{"formula": "4H-SiC", "sg": "P63mc", "case": "H migration by the interstitial mechanism, path: the lowest for long-range travel within one plane, charge +1", "xc": "r²SCAN", "remark": "a rival form or path lies close; not checked against measurements", "lowest eigenvalue of the saddle-point elastic dipole tensor relative to the orientation-averaged ground state (positive for lattice expansion) [eV]": -6.0, "middle eigenvalue of ΔP = P_saddle − ⟨P_ground state⟩, with ⟨ ⟩ the average over orientations (positive for lattice expansion) [eV]": 0.4, "highest principal value of the activation elastic dipole tensor (saddle point minus orientation-averaged ground state, positive for expansion) [eV]": 2.3}